Calculations on In2GaAlO6 (R3, #146) with PBEsol yield a mh* (harmonic average over directions) of 1.886 m_0 and an alloy formation enthalpy from the R3 parent compounds In3AlO6 and Ga3AlO6 of 4.837 meV atom⁻¹.
Calculations on Cd7Ag (Fm-3m) with PET-OMat-S (machine-learned potential) yield a formation energy from the elements of 0.00 eV/atom.
With PBEsol, we obtain for C substituting for B in ScRh3B (Pm-3m) (25% C) a DOS near EF (about ±0.4 eV) of 0.471 states/eV per atom.
With r2SCAN, we obtain for a sheet of vanadium oxymonochloride (Pmmn, #59) (layer count 1) (remark: doubtful: it includes the strain energy of another functional's geometry) a formation energy from the elements of -2.21 eV/atom.
With PBE+D3(BJ), we obtain for TaMo3S6Te2 (P-6m2) a lattice constant a of 3.262 Å and a lattice parameter c of 24.93 Å.
Calculations on a B1 lithium chloride(110) slab (t_film = 8.9 Å) with LAK yield a CBM depth below vacuum of 1.38 eV.
With SCAN, we obtain for BaSrRu2O6 (Imm2, #44) a DOS near EF (about ±0.4 eV) of 0.862 states/eV per atom and a maximum local spin moment of 0.001 μ_B.
With PBE, we obtain for the (110) surface of TiPtSi (F-43m) (10.4 Å film) a surface energy per unit area of 2.06 J m-2.
With PBE+D3(BJ), we obtain for the point defect Si_Ga (site 4 of 4) in ordered GaTe0.25Se0.75 (P3m1, #156) (dopant: Si, 25%) a calculated HOMO-LUMO gap of 0.000 eV.
With r2SCAN, we obtain for the point defect C_N (3-fold site) in Sr6GaN5 (P63/mcm, #193) (on 1 of 10 sublattice sites) a lattice constant a of 6.701 Å, a lattice parameter c of 13.04 Å, a mean nearest-neighbor distance dNN of the dopant site of 1.953 Å and a lattice volume change on a per-atom basis of 1.086 %.
Calculations on a Mo2P2O(0001) slab (R-3m, #166) (t_film = 18.6 Å) with r2SCAN yield a workfunction of 4.80 eV.
With PBE, we obtain for the point defect Cl_I in a sheet of magnesium diiodide (on 1 of 24 sublattice sites) a lattice constant a of 4.179 Å, a vertical distance between the top and bottom atoms of 3.455 Å, an average distance from the impurity site to the 3 nearest atoms of 2.592 Å and a relative variation of the area per atom of -1.043 %.
With PBE, we obtain for Fe2Pt8Co5Ni (I-42m, #121) a DOS near EF (about ±0.4 eV) of 1.114 states/eV per atom, a degree of spin polarisation around EF of -45.28 %, a maximum local spin moment of 2.898 μ_B and an alloy formation enthalpy from the P-4m2 parent compounds FePt4Ni3 and FePt4Co3 of -0.843 meV atom⁻¹.
Calculations on 3R-YCuO2 with PBEsol yield an average volume per atom of 15.1 Å3/atom.
With PBE, we obtain for a NiVTe4(010) slab (P21/m, #11) (t_film = 5.4 Å) a calculated energy band gap of 0.00 eV.
Calculations on a magnesium zirconium trioxide(11-20) slab (R3c, #161) (t_film = 8.0 Å) with PET-OMat-S (machine-learned potential) yield a surface energy per unit area of 1.42 J m-2.
With PBEsol, we obtain for the (001) surface of PdSi (P4/nmm) (20.1 Å film) a workfunction of 4.15 eV.
With LDA, we obtain for metallic lithium (Cmcm, #63) a DOS near EF (about ±0.4 eV) of 0.463 states/eV per atom.
Calculations on the point defect Ru_Fe in ilmenite TiFeO3 (on 1 of 8 sublattice sites) with vdW-DF-cx (remark: doubtful: it includes the strain energy of another functional's geometry) yield a substitution energy E_sub of 1.53 eV.
With PBE, we obtain for the point defect Pb_In in half-Heusler LiInSn (on 1 of 8 sublattice sites) a substitution energy E_sub of 0.62 eV.
With r2SCAN+rVV10, we obtain for a cubic aluminum monophosphide(110) slab (t_film = 5.8 Å) a surface energy per unit area of 1.23 J m-2.
With PBEsol, we obtain for the (100) surface of CGeSi4 (Imm2) (5.4 Å film) a workfunction of 4.94 eV.
With PBEsol+D3(BJ), we obtain for In2SiGeO7 (Cm) a me* of 0.29 m_0.
Calculations on beta-zirconium nitride iodide with HSE06 yield a calculated largest Eg near the Fermi energy of 1.558 eV and a calculated HOMO-LUMO gap of 1.558 eV.
With PBE, we obtain for MgCdZn2O4 (P3m1, #156) a bulk modulus of 112 GPa.
With PBE, we obtain for a Sn6Ge3PbSi2(100) slab (C2, #5) (t_film = 6.6 Å) a nearest-neighbor distance averaged over all atoms of 2.709 Å, a film thickness (nucleus to nucleus) of 5.222 Å and a smallest interatomic separation of 2.654 Å.
With LDA, we obtain for a sheet of BiSbSeTe2 (R3m) (1 layer) a calculated energy band gap of 0.67 eV.
Calculations on the (001) facet of monteponite (cadmium monoxide) (t_film = 21.2 Å) with MACE-MPA-0 (machine-learned potential) yield a surface energy per unit area of 0.51 J m-2. In the lab, CdO (Fm-3m) shows a mean surface energy of 0.5 J/m² (rough surface enthalpy from heat of dissolution of powder, heat of solution calorimetry).
Calculations on a sheet of In2SeS (P63mc) (1 layer) with HSE06@PBE (remark: doubtful) yield an IP of 6.79 eV.
Calculations on a MgScGaO4(11-20) slab (R3m, #160) (t_film = 8.2 Å) with PBEsol (remark: doubtful: the cells may differ in a second way, such as a distortion that only some of them made, so their differences needn't come from the stated change) yield a surface energy per unit area of 1.22 J m-2.
With PBE, we obtain for the (0001) surface of GaAlO3 (R-3) (13.4 Å film) an IP of 6.54 eV.
With LDA, we obtain for a SnCd2Te3(100) slab (I4/mmm, #139) (t_film = 8.8 Å) a CBM depth below vacuum of 4.95 eV.